Calculated properties

Ag$_{3}$RhBr$_{2}$F$_{6}$ (space group C2/m) was studied in r2SCAN meta-GGA, where its net spin moment equals 0.14 μ_B/atom.

Within r2SCAN+rVV10, Pb$_{2}$CuO$_{2}$IBr (space group Cm) is found to have an effective mass of holes at 4° to the a-axis of 0.53 m0, a b-axis hole effective mass of 1.2 m0 and an effective hole mass along a direction tilted 4° from the normal to the a–b plane of 1.9 m0.

NaAgAl2Te4 (space group I-4) was studied in r2SCAN+rVV10, where its ΔH$_{f}$ equals -0.58 eV per atom.

Within r2SCAN meta-GGA, Ag$_{2}$CuTaS$_{4}$ (space group Pmn2$_{1}$) is found to have an average volume per atom of 21.7 A^3/atom.

La$_{2}$IrPd$_{3}$Ga$_{4}$ (space group P$\bar{4}$m2) was studied in r2SCAN meta-GGA, where its unscreened Drude ħω_p equals 4.26 eV, its minimum unscreened plasma energy over polarizations equals 2.86 eV, its lowest plasmon energy equals 12.97 eV, its plasmonic figure of merit −ε′/ε″ at 633 nm equals 0.29, its solar absorptivity of the opaque material equals 37 % and its T$_{vis}$ of a 10 nm film equals 30 %.

Within r2SCAN meta-GGA, HfZr$_{4}$O (space group C2/c) is found to have a calculated VBM–CBM gap of 0.00 eV.

Within r2SCAN+rVV10, Cs$_{4}$V$_{2}$O$_{3}$S$_{4}$ (space group Pnma) is found to have an electron effective mass m$_{n}$* (density of states) of 10 m0, a 300 K effective density of conduction-band states N$_{C}$ of 8e+20 cm⁻³, an energy separation to the next conduction band of 0.00 eV, a hole mass of 2.1 m0, a hole DOS effective mass of 2.4 m0 and an effective density of states for holes at T = 300 K of 9.1e+19 cm⁻³.

Within r2SCAN meta-GGA, Mg2VN3 (space group Cmc21) is found to have a B$_{0}$ of 136 GPa.

Within r2SCAN meta-GGA, La$_{2}$ZnSn (space group P2$_{1}$/m) is found to have an occupation n_5s per Sn atom of 1.4, a normalized first moment of the occupied Sn 5s projected density of states about E$_{F}$ of -7.17 eV, an occupation n_5p per Sn atom of 3.2 and a normalized first moment of the occupied Sn 5p projected density of states about E$_{F}$ of -1.74 eV.

Within r2SCAN+rVV10, CuC$_{5}$N$_{2}$H$_{5}$I (space group P$\bar{1}$) is found to have a B/G of 2.41, a speed of longitudinal sound waves of 3.36 km/s, a transverse elastic wave velocity v$_{t}$ of 1.74 km/s, an average sound velocity of 1.94 km/s, a θ$_{D}$ of 255 K and an amorphous limit of the lattice thermal conductivity of 0.74 W/m·K.

CaLaPd$_{2}$P$_{2}$ (space group P$\bar{3}$m1) was studied in r2SCAN meta-GGA, where its lightness (L*) equals 66, its redness (a*) equals 5, its color parameter b* equals -1 and its C* (CIELAB color) equals 5.

ScPdGe (space group Pnma) was studied in r2SCAN meta-GGA, where its mean imaginary part of the interband dielectric function from 800 to 2500 nm equals 24.

Within r2SCAN meta-GGA, gadolinium tungstate (Gd$_{2}$W$_{3}$O$_{12}$) (space group Pba2) is found to have an unsigned on-site spin magnetic moment (Gd, w/ SOC) of 6.83 μ_B.

YMgPd$_{5}$As$_{2}$ (space group P4/mmm) was studied in r2SCAN meta-GGA, where its yttrium electric field gradient (V$_{zz}$) equals -3.67 ×10²¹ V/m², its yttrium electric field gradient (EFG) asymmetry parameter equals 0.00, its magnesium electric field gradient (V$_{zz}$) equals 0.08 ×10²¹ V/m², its magnesium electric field gradient (EFG) asymmetry parameter equals 0.00, its magnitude of the Mg quadrupole coupling constant equals 0.399 MHz and its highest NQR transition frequency for Mg equals 0.120 MHz.

LaYCo$_{17}$ (space group R3m) was studied in r2SCAN meta-GGA, where its occupation n_3d per Co atom equals 7.7 and its normalized first moment of the occupied Co 3d projected density of states about E$_{F}$ equals -2.87 eV.

Tl$_{4}$Bi$_{3}$InS$_{8}$ (space group R$\bar{3}$m) was studied in r2SCAN+rVV10, where its Bader volume averaged over Tl sites equals 29.3 Å3, its Bader volume averaged over Bi sites equals 21.9 Å3, its Bader volume averaged over In sites equals 15.9 Å3 and its Bader volume averaged over S sites equals 27.3 Å3.